First-principles data

compound & symmetry & functional & result \\
\hline
triclinic Ga$_{5}$RuO$_{4}$ & P$\bar{1}$, triclinic & r2SCAN & mass density 7.41 g/cm^3; energy above the convex hull of competing phases 130 meV/atom; cohesive energy of the solid 4.59 eV/atom \\
trigonal TiCu$_{4}$As$_{2}$P$_{2}$ & P3m1, trigonal & r2SCAN+rVV10 & mass density 6.05 g/cm^3; energy above the convex hull of competing phases 42 meV/atom; cohesive energy of the solid 4.15 eV/atom; density of states at the Fermi energy 0.30 per eV per atom \\
monoclinic Sr$_{2}$AgF$_{7}$ & C2/c, monoclinic & r2SCAN & mass density 4.81 g/cm^3; energy above the convex hull of competing phases 21 meV/atom; cohesive energy of the solid 4.28 eV/atom \\
trigonal MnAl$_{3}$PS$_{4}$ & P3m1, trigonal & r2SCAN+rVV10 & mass density 2.76 g/cm^3; energy above the convex hull of competing phases 114 meV/atom; cohesive energy of the solid 4.41 eV/atom \\
ScSbF6 & Ama2 & r2SCAN+rVV10 & mass density 4.28 g/cm^3; energy above the convex hull of competing phases 52 meV/atom; cohesive energy of the solid 4.88 eV/atom \\
orthorhombic ordered Hg$_{0.5}$Zn$_{0.5}$As$_{2}$ & F222, orthorhombic & r2SCAN+rVV10 & mass density 6.76 g/cm^3; energy above the convex hull of competing phases 60 meV/atom; cohesive energy of the solid 2.49 eV/atom \\
monoclinic Nb$_{2}$OTe$_{2}$ & C2/m, monoclinic & r2SCAN+rVV10 & mass density 6.93 g/cm^3; energy above the convex hull of competing phases 104 meV/atom; cohesive energy of the solid 5.42 eV/atom; density of states at the Fermi energy 0.39 per eV per atom \\
orthorhombic LuAl$_{3}$O$_{6}$ & Pbca, orthorhombic & r2SCAN & mass density 5.40 g/cm^3; energy above the convex hull of competing phases 73 meV/atom; cohesive energy of the solid 6.62 eV/atom \\